Computed values

| crystal | symmetry | functional | volume [Å3/atom] |
|---|---|---|---|
| NaSrFe2O6 | P4/mmm | r2SCAN | 10.7 |